KNbO3 in P4mm, -4.5% uniaxial strain along [001], other dimensions held by DFT-LDA -> lowest optical phonon at the zone centre (negative if imaginary) -206.7 cm⁻¹
InGaB2As3Sb in Cm by r2SCAN meta-GGA -> volume 20.3 Å³ per atom